Compound; Case; Functional; Remark; Nearest Ru neighbor distance of the Co solute [Å]; Nearest Ta neighbor distance of the Co solute [Å]; Nearest Al neighbor distance of the Co solute [Å]; Bader charge of solute Co [e]; on-site moment of the Co solute by Hirshfeld population analysis [Bohr magnetons]; Voronoi volume V_V of solute Co [Å^3]
Co substituting for Al at the coincidence interface of RuAl(110) with Ta-terminated WC-type TaN(0001); most stable site, solute coverage 1 atom per 1.51 nm², 6:10 coincidence cell, 24.7° rotation, TaN strained 1.6% and -0.5%; DFT-r2SCAN; an idealized interface, with no sites tried inside the TaN; 2.54; 2.61; 2.80; -0.02; 1.60; 14.2